DFT results

Crystal  Symmetry  System  Theory  Remark  Result
cesium rubidium nickel chloride CsRbNiCl$_5$  Imm2  -  SOGGA  -  hole effective mass (harmonic mean over directions) 1.778 mₑ; polycrystalline shear modulus in the Voigt-Reuss-Hill approximation 6.54 GPa; isotropic Young's modulus in the Voigt–Reuss–Hill (VRH) scheme 16.69 GPa; maximum zone-centre phonon frequency ω$_{max}$ of the modelled cell 364.7 1/cm; maximum local spin moment 0.639 Bohr magnetons; VRH Poisson's ratio 0.276
Ga$_3$Al$_2$P$_4$Sb  Cm  -  GGA-PBEsol  doubtful  hole effective mass (harmonic mean over directions) 0.281 mₑ
Ca4Al3GaAs4O4  Cm  -  GGA-PBEsol  -  hole effective mass (harmonic mean over directions) 0.281 mₑ; excess enthalpy over a mechanical mixture of P63mc CaAlAsO and P63mc CaGaAsO 0.890 meV per atom
BaRhO$_6$I  P312  -  r²SCAN  -  hole effective mass (harmonic mean over directions) 4.225 mₑ
Sn2O3  C2/m  sheet, 2 layers  HISS  doubtful  hole effective mass (harmonic mean over directions) 1.028 mₑ
Al3GaGe2O10  Cm  -  r²SCAN  doubtful  hole effective mass (harmonic mean over directions) 2.898 mₑ
Rb$_2$In$_2$SeS$_3$  Pm  -  r²SCAN  doubtful  hole effective mass (harmonic mean over directions) 0.853 mₑ
zircon-type ScVO$_4$  -  -  r²SCAN  -  hole effective mass (harmonic mean over directions) 3.632 mₑ; polycrystalline shear modulus in the Voigt-Reuss-Hill approximation 51.97 GPa; isotropic Young's modulus in the Voigt–Reuss–Hill (VRH) scheme 141.0 GPa; elastic modulus C$_{11}$ 279.1 GPa; elastic modulus C$_{12}$ 83.73 GPa; elastic modulus C$_{13}$ 109.7 GPa
LaBiO$_2$Se  P2$_1$/m  -  TASK  doubtful  hole effective mass (harmonic mean over directions) 1.058 mₑ
ScAg$_3$P$_2$O$_8$  C2/m  -  r²SCAN  doubtful  hole effective mass (harmonic mean over directions) 4.002 mₑ
Ag3VSe4  P-43m  -  AM05+U  -  hole effective mass (harmonic mean over directions) 0.595 mₑ
YZnAsO  R-3m  -  r2SCAN+D3(BJ)-ATM  -  hole effective mass (harmonic mean over directions) 0.310 mₑ